Computed values

We ran HSE06 ΔSCF on r2SCAN+rVV10 geometries on a surface Al atom (bonded to H and 3 O; 0.6 Å above the adsorbate-free surface's top heavy atom) beside reacted trisilylamine (split into H8NSi3 (on Al and O) and H (on Al)) on bare alpha-Al2O3 (0001) (θ = 0.73 nm⁻²) (remark: its lab check passed, but had no case like this; its calibration, in a metal, may not carry over; other products may be lower) and found that its Al 2p3/2 XPS peak position on a binding-energy scale zeroed at the adsorbate-free surface's vacuum level and calibrated with one measured line is 77.55 eV. We ran RPBE on rescaled rev-vdW-DF2 geometries on substitutional S at a lattice site 2.2 Å below the stepped Rh(211) surface (S moves off-site on relaxation) (remark: the same calculation in rev-vdW-DF2 missed its lab check on pure metals; metastable, as the impurity lies over 1 eV lower away from the site; reference state: run without spin, though it may be magnetic) and found that its segregation energy E_seg with respect to the same type of site at a depth of 4.5 Å (negative if this site is favoured) is -0.71 eV. We ran harmonic transition-state theory on rev-vdW-DF2 on the reaction Si3H8* → SiH3SiH2* + SiH3* on Sc/Si-terminated ScSi(010) (axes c < a < b) (remark: this method missed its lab check on barriers; it probably has a faster way to split) and found that its log10(kf/s⁻¹) at 200 °C is 12.3, its log10(kf/s⁻¹) at 300 °C is 12.6, its log10(kf/s⁻¹) at 400 °C is 12.7, its log₁₀(k_−1/s⁻¹), reverse step, per site with θ = 1 for each reacting adsorbate, T = 300 °C is 6.6 and its log10 of the reactive sticking probability at 300 °C is 0.0. When the gas-phase dissociative electron attachment e⁻ + Nb(NtBu)F → Nb(NtBu)⁻ + F is calculated with PBE0-D3(BJ)//ωB97X-D3(BJ) (remark: not checked against measurements), the thermochemical threshold at 0 K is 5.10 eV. When t-phase Hf0.5Zr0.5O2 (P42/nmc) with 3.12% Be (cation-site basis) and 1.56% compensating O vacancies (O-site basis) (zero stress, one Zr16Hf15BeO63 special quasirandom structure (SQS)) is calculated with HSE06 on r2SCAN+rVV10 geometries (remark: not checked against measurements), the computed bandgap energy (counting any defect levels) is 5.72 eV. We ran PBE0-D3(BJ) on the gas-phase reaction TeHCl → Te + HCl (remark: not checked against measurements; the products need a change of spin) and found that its one-step enthalpy of the transition state relative to the reactants at 298 K is 154.9 kJ/mol and its one-step entropy change on activation at 298 K and 1 bar is 0 J/(mol K). When an O atom (bonded to 1 In, 1 Ga and 1 Zn; 2.56 Å from the defect) at an O vacancy holding one H (charge -1; as H on metal; the missing O was bonded to 1 In, 2 Ga and 1 Zn; nearest metals Zn at 1.6 Å, In at 2.0 Å, Ga at 2.3 Å, In at 3.2 Å and Ga at 3.4 Å) in low-density non-crystalline InGaZnO4 (mass density 5.24 g/cm³) is calculated with HSE06 on r2SCAN geometries (remark: such values missed their lab check; a learned potential made the glass; it may ionize in a larger cell; metals trap two of the electrons, and in HSE06 such forms are almost never as stable as charge +1; the sign means little, as η is near 1), the nuclear quadrupole coupling constant C_Q of ¹⁷O is -5.28 MHz. When P substituting for Ru at the RuAl(110)/Si-terminated 3C-SiC(111) coincidence interface (solute at the most open of the Ru sites, 1.64 nm² of interface per solute, matching 13:20 surface unit cells, rotated 16.1°, SiC at 0.8% and -1.3% strain) is calculated with DFT (r2SCAN) (remark: not checked against measurements; an idealized interface, with no sites tried inside the SiC; the host has moments that may be an artifact; the solute relaxes over 1 Å off that site), the solute segregation energy, referenced to a substitutional site in bulk RuAl (negative values favour segregation) is -0.28 eV. When the band of the antisymmetric N-H stretch of NH2 bonded to Si (the higher in wavenumber of 2 such; one mode per cell) on amorphous Si3N4 with 4.3 NH2 and 4.3 NH per nm² (1.2 nm² cell) is calculated with r2SCAN+rVV10 (remark: one small patch, and a learned potential made the glass), the mean bond distance of the stretching bonds is 1.011 Å and the axial component of the bond's Cartesian interatomic force constant is 41.9 eV/Å². When an O atom (bonded to 3 Ga; 2.82 Å from the defect) at interstitial H (charge +1; as a hydroxyl; nearest metals Ga at 2.4 Å, Ga at 2.5 Å, Ga at 2.5 Å, Ga at 2.7 Å and Ga at 2.8 Å) in Ga2O3 (amorphous) is calculated with HSE06 on r2SCAN geometries (remark: such values missed their lab check; a learned potential made the glass), the nuclear quadrupole coupling constant C_Q of ¹⁷O is 6.91 MHz. We ran ωB97X-D3(BJ) on gaseous SiClI3⁻ (doublet, anion of: chlorotriiodosilane) and found that its internuclear separation R(Si–Cl) is 2.100 Å, its center-to-ligand d_min(Si–I) is 2.497 Å, its max. central atom-ligand distance d(Si-I) is 2.641 Å, its minimum Cl-Si-I angle is 99 degrees, its largest angle subtended at Si by Cl and I is 102 degrees and its smallest angle between two Si–I bonds at the same Si atom is 102 degrees. When the reaction ZrCl4* + SiH3* → ZrCl3* + SiH3Cl* on Si-terminated ZrSi2(021) (axes c < a < b) is calculated with harmonic transition-state theory on RPBE//rev-vdW-DF2 (remark: the saddle has no imaginary mode on a rigid slab), the base-10 logarithm of the per-site forward rate constant in s⁻¹ at 200 °C and unit coverages is 1.6, the base-10 logarithm of the per-site forward rate constant in s⁻¹ at 300 °C and unit coverages is 3.4, the base-10 logarithm of the per-site forward rate constant in s⁻¹ at 400 °C and unit coverages is 4.6 and the log₁₀(k_−1/s⁻¹), reverse step, per site with θ = 1 for each reacting adsorbate, T = 300 °C is 6.7. When gaseous NbMe3 (name: trimethylniobium) is calculated with r2SCAN-D4//ωB97X-D3(BJ) (remark: not checked against measurements), the first vertical ionization energy is 6.85 eV, the adiabatic ionization energy (AIE) is 6.28 eV, the vertical electron affinity (VEA) is 0.43 eV, the adiabatic electron affinity EA_ad is 0.74 eV and the VDE of the anion is 0.97 eV. When the CSL Σ=3 asymmetric tilt boundary in fcc Al, with (55-1) of one grain facing (117) of the other and a common [1-10] tilt axis is calculated with DFT (r2SCAN), the minimum Al–Al separation is 2.73 Å. We ran DFT (LDA) on t-phase ZrO2 (space group P42/nmc) with 37.5 cation% Ti (zero stress, one Zr20Ti12O64 special quasirandom structure (SQS)) (remark: not checked against measurements; the tetragonal cell is distorted, and is tetragonal only on average) and found that its mean electronic dielectric constant is 6.15. We ran optB88-vdW//rev-vdW-DF2 on the reaction Ru(dmbd)* → Ru* + dmbd* on Ru/Si-terminated CsCl-type RuSi(110) (dmbd: 2,3-dimethylbutadiene) (remark: the same calculation in rev-vdW-DF2 missed its lab check; the barrier may be too low, as DFT didn't follow the whole path; DFT didn't follow the whole path; the saddle is mainly another motion than the bond's breaking) and found that its transition-state energy relative to the adsorbed reactant is 1.91 eV. We ran DFT (r2SCAN) on a Si dangling bond (backed by two Si and one Ge) near the interface of HfO2/SiO2 on Si0.75Ge0.25(001) strained to Si (0.4 Å into the Si0.75Ge0.25 from interface 1, the upper (001) face of Si0.75Ge0.25 against SiO2, total charge +1, reaction: Si-H + H in a bond of the channel → bare Si + H2) (remark: one path at one site in one model; the reactants have a lower arrangement; the same calculation in HSE06 missed its lab check) and found that its reactant-state energy relative to the separated neutral dangling bond, H2 gas molecule and hole at the top of the Si0.75Ge0.25 valence band is 0.03 eV. When the dissociation of Ta(SH)5⁺ into Ta(SH)4 and SH⁺ in the gas phase is calculated with ωB97M-V//ωB97X-D3(BJ) (remark: not checked against measurements), the energy change on dissociation at 0 K is 4.37 eV. We ran PBEsol on r2SCAN geometries on N on Te's site at the coherent twin boundary on (111) in CdTe (F-43m) (a rotation twin, charge -1) (remark: not checked against measurements) and found that its dopant segregation energy at the site closest to the fault plane, taken from the side of the polar fault with the lower dopant energy, negative values meaning segregation is favored is 0.017 eV and its minimum segregation energy over sites near the planar fault, for the side of the polar fault on which the defect has the lower energy, negative if bound to the fault is 0.008 eV. We ran DD-r2SCAN on Ge on N's site in wurtzite GaN (P63mc) (in its lowest form at each charge) (remark: not checked against measurements) and found that its lowest principal value of the defect elastic dipole, q = -1, Fermi energy at the valence-band maximum (expansion positive) is 23.7 eV, its middle of the three eigenvalues of the elastic dipole P, charge state q = -1, Fermi level pinned at the VBM, P > 0 for expansion is 23.7 eV and its largest principal elastic dipole component, q = -1, Fermi level referenced to and set at the VBM (positive sign for lattice dilation) is 27.7 eV. We ran ωB97M(2)//PBE0-D3(BJ) on the gas-phase reaction Si(vinyl)(NMe2)3 → SiH(NMe2)3 + C2H2 (remark: not checked against measurements) and found that its reaction enthalpy ΔHr at T = 298 K is 179.6 kJ/mol. When the transition state of the gas-phase ligand exchange Ru(Me-amd)2(CO)2 + Al(CH3)3 → Ru(Me-amd)(CH3)(CO)2 + Al(Me-amd)(CH3)2 (singlet path, step 1 of 2; Me-amd: N,N'-dimethylacetamidinate) is calculated with ωB97X-D3(BJ), the Al–N distance (bond formed in the reaction) is 1.98 Å and the Mayer bond index of the Al-N bond that the reaction creates is 0.51. When wurtzite AlN with Gd on 8.33% of the cation sites ((0001) film at -1% biaxial strain, one quasi-random Al44Gd4N48 cell, uniform polarization reversal through the layered hexagonal structure) is calculated with DFT (LDA), the Ps along c (ΔP/2) is 133.5 μC/cm2. When an adatom of Ti on free-standing monolayer 1T-SnSe2 is calculated with dielectric-dependent range-separated hybrid r2SCAN, the stable defect charge q (EF = midgap) is 1 e, the largest stable q (signed) is 2 e and the stable charge state, min. is 0.00 e. We ran PBE0-D3(BJ) on the gas-phase reaction AlMe2(OMe) → AlMe(OMe) + Me and found that its initial-state Al-C bond length for the ligand that is lost is 1.952 Å, its overall Wiberg-Mayer bond order between the leaving ligand and the rest of the complex is 0.81, its compliance-based force constant of the bond that breaks is 229 N/m, its Q_Bader(L), L = leaving ligand, reactant geometry is -0.76 e and its electronic dissociation energy to frozen fragments is 384 kJ/mol. We ran ωB97M-V/C-PCM//B3LYP-D4 on the wet-etch step in which aqueous HF2⁻ breaks the Si-Ge bond of the SiGe cluster model SiF3-GeH3 (3 additional explicit water molecules, 1 M etchant, associative mechanism) (remark: this method missed its lab check; ωB97M-V's barriers for Ge and SiGe are far above those from measured etch rates) and found that its ΔG‡(25 °C, largest rise from reactants or any earlier minimum) is 45.6 kJ/mol and its common logarithm of the transition-state theory (TST) rate per bond per second in 1 molar etchant at 25 °C is 4.8. We ran r2SCAN on HSE06 geometries on a pair made of a F-on-C substitution and an O interstitial defect (F_C–O_i) in 4H-silicon carbide (4H polytype, charge 0, spin 1/2, on the quasi-cubic site of C, about Cs symmetry, nucleus: Si with 4 C at 1.89 to 1.91 Å, 3.15 Å from the atom with the most spin) (remark: probably depends on the cell's size) and found that its spin-up minus spin-down electron count in the atom's Voronoi cell is 0.017 electrons. When the 14 Ga atoms in amorphous In-Ga-Zn oxide (In:Ga:Zn = 3:1:1) (defect-free, quenched sample 2) is calculated with HSE06 on r2SCAN geometries (remark: such values missed their lab check; a learned potential made the glass), the mean absolute ⁷¹Ga NQCC (C_Q) over all Ga nuclei is 16.3 MHz, the site-averaged magnitude of the ⁷¹Ga NMR quadrupolar coupling C_Q (7 sites with 4 O in the first coordination shell) is 19.9 MHz and the site-averaged magnitude of the ⁷¹Ga NMR quadrupolar coupling C_Q (7 sites with 5 O in the first coordination shell) is 12.6 MHz. We ran DFT (r2SCAN) on BaAu2In2 (Pnma) (r2SCAN-relaxed structure, b < a < c) and found that its ρ₀λ product along a (constant mean free path approximation) is 24.0 ×10⁻¹⁶ Ω m², its ρλ along the b axis at constant λ is 13.6 ×10⁻¹⁶ Ω m², its ρ₀λ product along c (constant mean free path approximation) is 28.9 ×10⁻¹⁶ Ω m² and its resistivity-mean free path product ρλ in the constant-λ approximation (from the orientationally averaged conductivity) is 20.0 ×10⁻¹⁶ Ω m². When an O atom (bonded to 1 In and 2 Ga; to 2 In and 2 Ga without the defect; 2.77 Å from the defect) at an O vacancy (charge +2; the missing O was bonded to 2 In and 2 Ga; nearest metals Ga at 2.2 Å, In at 2.3 Å, In at 2.5 Å, Ga at 2.8 Å and Zn at 3.3 Å) in amorphous phase of In-Ga-Zn-O with 4:1:1 cation stoichiometry is calculated with LAK on r2SCAN geometries (remark: such values missed their lab check; a learned potential made the glass; includes a lasting rearrangement of the glass), the nuclear quadrupole coupling constant C_Q of ¹⁷O is 3.61 MHz. When the Σ39 (111) twist grain boundary in fcc Ir is calculated with r2SCAN + Landauer transport (remark: this method missed its lab check), the AR is 0.422 fΩ m², the average reflection probability R is 44.4 % and the Landauer conductance per unit cross-sectional area is 1.053 ×10¹⁵ S/m². We ran r2SCAN+rVV10 on a free-standing (010) film of 6 cation layers cut from polar orthorhombic (Pca21) ZrO2 (polar axis c, at -3% biaxial strain, bare) (remark: not checked against measurements) and found that its avg. bond length (cation layer no. 1 from the higher-vacuum-level surface) is 2.051 Å, its avg. bond length (cation layer no. 2 from the higher-vacuum-level surface) is 2.096 Å, its avg. bond length (cation layer no. 3 from the higher-vacuum-level surface) is 2.141 Å, its avg. bond length (cation layer no. 4 from the higher-vacuum-level surface) is 2.133 Å, its avg. bond length (cation layer no. 5 from the higher-vacuum-level surface) is 2.101 Å and its avg. bond length (cation layer no. 6 from the higher-vacuum-level surface) is 2.064 Å.